[LDA] ε-Cu3Sn(100) surface (space group Pmmn, #59), 6.3 Å thick film: mean NN distance = 2.567 angstrom, slab thickness between the outermost nuclei = 4.683 angstrom, shortest nearest-neighbor distance = 2.489 angstrom